Simulation summary

compound  space group  method  mass density [g/cm3]  energy relative to the most stable decomposition products [meV atom⁻¹]  cohesive energy (E_coh) [eV atom⁻¹]  total DOS at the Fermi energy [per eV per atom]
silver ruthenium oxide (Ag8Ru8O27)  P1  DFT (r2SCAN)  6.91  15  4.23  0.29